La₈C₃NCl₄ [R3̄m, #166] was studied in DFT-r2SCAN, where its interband ε2 (3 eV) equals 3.9 and its interband ε2 (5 eV) equals 5.1.

Within DFT-r2SCAN, Ga₃CuIr [C2/m, #12] is found to have an interband ε2 (3 eV) of 15 and an interband ε2 (5 eV) of 10.

Within DFT-r2SCAN, Re₇B₃ [P6₃mc, #186] is found to have an interband ε2 (0.5 eV) of 85, an interband ε2 (0.75 eV) of 87, an interband ε2 (1 eV) of 62, an interband ε2 (1.25 eV) of 42, an interband ε2 (1.5 eV) of 42 and an interband ε2 (2 eV) of 30.

TaZr₃Sc₂N₆ [C2/m, #12] was studied in DFT-r2SCAN, where its interband ε2 (3 eV) equals 0.85 and its interband ε2 (5 eV) equals 5.6.